compound & space group & method & result \\
\hline
triclinic C$_{10}$H$_7$CuN$_7$O & P$\bar{1}$ & r2SCAN+rVV10 & average Bader charge of Cu 1.26 e; average Bader charge of C 0.87 e; average Bader charge of O -1.15 e; average Bader charge of N -1.42 e; average Bader charge of H 0.17 e \\
cubic Ra$_2$AcOsO$_6$ & Fm$\bar{3}$m & r2SCAN & average Bader charge of Ra 1.61 e; average Bader charge of Ac 2.19 e; average Bader charge of Os 2.36 e; average Bader charge of O -1.30 e \\
monoclinic Ba$_4$GaI$_2$Br & P2/m & r2SCAN+rVV10 & average Bader charge of Ba 1.20 e; average Bader charge of Ga -2.01 e; average Bader charge of I -0.93 e; average Bader charge of Br -0.95 e \\
monoclinic Sc$_5$GeS$_5$ & C2/m & r2SCAN & average Bader charge of Sc 1.74 e; average Bader charge of Ge -1.82 e; average Bader charge of S -1.37 e \\
LaIrAl4 & Cmcm & r2SCAN & average Bader charge of La 1.30 e; average Bader charge of Ir -4.49 e; average Bader charge of Al 0.80 e \\
KTlAg2Br6 & R3 & r2SCAN+rVV10 & average Bader charge of K 0.84 e; average Bader charge of Tl 1.14 e; average Bader charge of Ag 0.54 e; average Bader charge of Br -0.51 e \\
triclinic Li$_4$Cr$_3$V$_3$O$_{12}$ & P$\bar{1}$ & r2SCAN+U & average Bader charge of Li 0.91 e; average Bader charge of Cr 1.82 e; average Bader charge of V 2.09 e; average Bader charge of O -1.28 e \\
HgPt2Se3 & P-3m1 & r2SCAN & average Bader charge of Hg 0.31 e; average Bader charge of Pt 0.05 e; average Bader charge of Se -0.13 e \\
hexagonal Y$_3$Ir$_2$PtSn$_3$ & P$\bar{6}$2m & r2SCAN & average Bader charge of Y 1.72 e; average Bader charge of Ir -1.88 e; average Bader charge of Pt -1.58 e; average Bader charge of Sn 0.06 e \\
CuMn3Cr2(PO4)6 & P1 & r2SCAN+U & average Bader charge of Cu 1.41 e; average Bader charge of Mn 2.01 e; average Bader charge of Cr 2.00 e; average Bader charge of P 3.89 e; average Bader charge of O -1.45 e \\
tetragonal MnAu$_7$ & I4/mmm & r2SCAN & average Bader charge of Mn 1.11 e; average Bader charge of Au -0.16 e \\
tetragonal ZrVAl$_6$ & P4/mmm & r2SCAN & average Bader charge of Zr 0.79 e; average Bader charge of V 0.07 e; average Bader charge of Al -0.14 e \\
DyTiGe & P4/nmm & r2SCAN & average Bader charge of Dy 1.39 e; average Bader charge of Ti 0.77 e; average Bader charge of Ge -2.16 e \\
orthorhombic Pd$_5$Cu$_6$Au & Immm & r2SCAN & average Bader charge of Pd -0.25 e; average Bader charge of Cu 0.27 e; average Bader charge of Au -0.38 e \\
NiZrSnS3 & Cmcm & r2SCAN+rVV10 & average Bader charge of Ni 0.19 e; average Bader charge of Zr 2.06 e; average Bader charge of Sn 0.95 e; average Bader charge of S -1.07 e \\
tetragonal Ba$_2$Ag$_3$SnBi$_4$ & P$\bar{4}$m2 & r2SCAN+rVV10 & average Bader charge of Ba 1.33 e; average Bader charge of Ag -0.28 e; average Bader charge of Sn -0.05 e; average Bader charge of Bi -0.44 e \\
C10H8CdClN3S & P-1, no. 2 & r2SCAN+rVV10 & average Bader charge of Cd 1.23 e; average Bader charge of C 0.19 e; average Bader charge of N -1.30 e; average Bader charge of H 0.17 e; average Bader charge of S 0.15 e; average Bader charge of Cl -0.69 e \\
rhombohedral Ca$_3$Pt$_7$Al$_2$ & R$\bar{3}$m & r2SCAN & average Bader charge of Ca 1.43 e; average Bader charge of Pt -1.21 e; average Bader charge of Al 2.09 e \\
monoclinic Sc$_6$BiP$_2$S$_3$ & C2/m & r2SCAN & average Bader charge of Sc 1.65 e; average Bader charge of Bi -1.42 e; average Bader charge of P -1.91 e; average Bader charge of S -1.55 e \\
tetragonal Ti$_2$PdAu & P4/mmm & r2SCAN & average Bader charge of Ti 1.28 e; average Bader charge of Pd -1.29 e; average Bader charge of Au -1.27 e \\
hexagonal HfNi$_6$Si$_4$ & P$\bar{6}$m2 & r2SCAN & average Bader charge of Hf 1.76 e; average Bader charge of Ni -0.46 e; average Bader charge of Si 0.25 e \\
monoclinic ZrTi$_4$Ru & C2/m & r2SCAN & average Bader charge of Zr 0.79 e; average Bader charge of Ti 0.48 e; average Bader charge of Ru -2.71 e \\
orthorhombic KBBr$_4$ & Pmn2$_1$ & r2SCAN+rVV10 & average Bader charge of K 0.87 e; average Bader charge of B 1.52 e; average Bader charge of Br -0.60 e \\
orthorhombic Ta$_6$VMn$_5$ & Cmmm & r2SCAN & average Bader charge of Ta 0.58 e; average Bader charge of V 0.33 e; average Bader charge of Mn -0.76 e \\